LDA predicts that a (010) slab of In₄GaAs₄Sb [Cm, monoclinic] (6.5 Å thin film) has a CBM depth below vacuum of 4.61 eV.
HSE06 gives a neutral Te self-interstitial in Sc₂Te₃ [C2/m, monoclinic] (supercell size: 30 atoms, chemical potential limit: Te-rich) (remark: doubtful: it includes the strain energy of another functional's geometry) an E_f of 1.78 eV.
MS1 gives a (110) slab of RbTlS [C2/m, monoclinic] (16.8 Å thin film) an ionisation energy of 3.68 eV.
r2SCAN predicts that a (001) slab of SrAuSn₂ [Cmcm, orthorhombic] (4.6 Å thin film) has a ⟨dNN⟩ of 2.841 Å, a z_max − z_min of the slab's atomic positions of 2.518 Å and a shortest nearest-neighbor distance of 2.705 Å.
PBEsol predicts that a neutral vacancy on the In sublattice (site 2 of 2) in Mg₁₂AuIn₃ [P4/mmm, tetragonal] (calculated in a cell of 32 atoms) has a D(E) averaged from about 0.4 eV below to about 0.4 eV above EF of 0.421 states/eV per atom.
PBEsol gives I substituting for S (site 3 of 3) in CaPS3 [P21/c] (1 in 24) a cell spin magnetic moment of 1 μ_B and a largest on-site spin moment of 0.216 μ_B.
optB88-vdW gives AgPd₂₃Cu₈B₄ [P4mm, tetragonal] a D(E) averaged from about 0.4 eV below to about 0.4 eV above EF of 0.554 states/eV per atom.
r2SCAN gives the (010) surface of Sr2Pt2In [C2/c] (11.9 Å film) a ⟨dNN⟩ of 2.813 Å, a z_max − z_min of the slab's atomic positions of 10.71 Å and a shortest nearest-neighbor distance of 2.637 Å.
r2SCAN+D3(BJ) gives Hf₄ZrS₄Se₆ [Cm, monoclinic] an orientationally averaged effective hole mass (harmonic average) of 0.296 mₑ.
optPBE-vdW predicts that a neutral vacancy on the Ge sublattice (site 3 of 6) in ordered Sn₀.₂₅Si₀.₂₅Ge₀.₅ [Pmm2, orthorhombic] (32-atom supercell, referenced to the pure elements) (remark: doubtful: it includes the strain energy of another functional's geometry) has an E_f of 1.77 eV.
r2SCAN gives Zn₄Sn₃SiP₈ [C2, monoclinic] a heat of formation of -0.29 eV per atom.
HSE12 gives the (110) surface of BeGeN2 [I-42d] (8.9 Å film) a CBM depth below vacuum of 3.17 eV.
PBEsol predicts that a (110) slab of Ti₄NiZn [P4/mmm, tetragonal] (6.3 Å thin film) has a D(E) averaged from about 0.2 eV below to about 0.2 eV above EF of 1.161 states/eV per atom, a near-EF spin polarization of 11.39 % and a largest on-site spin moment of 0.767 μ_B.
PBEsol predicts that LiBa₂Sr₂Bi₃O₁₂ [Fmmm, orthorhombic] has an orientationally averaged effective hole mass (harmonic average) of 1.125 mₑ.
HSE06 gives a neutral Se vacancy (site 2 of 4) in Pb7SnSe8 [P-1] (32-atom cell) a theoretical largest Eg near the Fermi energy of 0.231 eV and a theoretical E_LUMO − E_HOMO of 0.231 eV.
r2SCAN+D3(BJ)-ATM gives a neutral As vacancy in Al2BP2As [P3m1] (54-atom cell, from the pure elements) an E_f of 4.13 eV.
vdW-DF2 predicts that ScZr₂Zn₆ [P6/mmm, hexagonal] (remark: doubtful: it includes the strain energy of another functional's geometry) has a heat of formation of -0.22 eV per atom.
vdW-DF-cx predicts that a (110) slab of RuPt₈ [I4/mmm, tetragonal] (11.7 Å thin film) (remark: doubtful: it includes the strain energy of another functional's geometry) has a surface energy σ of 2.38 J m⁻².
r2SCAN predicts that a (110) slab of Fe₃Al₅ [P4/mmm, tetragonal] (8.3 Å thin film) (remark: doubtful) has a workfunction of 4.56 eV.
SOGGA gives a (112̄0) slab of MgBe₂P₂ [P3̄m1, trigonal] (12.7 Å thin film) a CBM depth below vacuum of 3.94 eV.
PBEsol predicts that Ti₂Co₃Al [Cmmm, orthorhombic] has a heat of formation of -0.51 eV per atom.
HSE06 gives a (0001) slab of Ag₄In [R3̄m, rhombohedral] (11.7 Å thin film) a workfunction of 4.12 eV.
TASK predicts that a (111) slab of cubic ZrAl₃ (11.8 Å thin film) has a workfunction of 4.22 eV. Experimentally, ZrAl3 (phase not stated) has a work function of 3.31 eV (1400 K, approximate).
r2SCAN+rVV10 gives a Cd-for-Ga substitution (site 1 of 2) in BaGa₄O₇ [Pmn2₁, orthorhombic] (1/16 substitution) a cell spin magnetic moment of 1 μ_B and a largest on-site spin moment of 0.466 μ_B.
HISS gives ScPdP [Pnma] a theoretical energy band gap of 0.00 eV.
optB88-vdW gives a neutral Al self-interstitial in In₂AlTe₄ [I4̄2m, tetragonal] (calculated in a cell of 28 atoms) a D(E) averaged from about 0.4 eV below to about 0.4 eV above EF of 0.237 states/eV per atom.
HSE06+D3 predicts that ordered SnS₁.₅Se₀.₅ [P1̄, triclinic] has a theoretical direct gap Eg,dir of 1.872 eV.
EAM (force field) predicts that CoPt₃Ni₂ [Cmmm, orthorhombic] (remark: without LO-TO splitting) has a top zone-centre optical mode of 245 cm-1.
GAM gives a (101̄0) slab of ZrNi₂Sn [P6₃/mmc, hexagonal] (11.0 Å thin film) a workfunction of 3.60 eV.
HSE06 gives a (110) slab of YPt₂Ge [Pnma, orthorhombic] (7.6 Å thin film) a theoretical energy band gap of 0.00 eV.
PBEsol gives Hf₃Te [I4̄, tetragonal] a volume of 21.4 Å3/atom.
r2SCAN predicts that a neutral interstitial H atom in Ba₃AgSb₂O₉ [P3̄m1, trigonal] (calculated in a cell of 45 atoms) has a maximum displacement of a host atom from its unrelaxed position of 0.433 Å.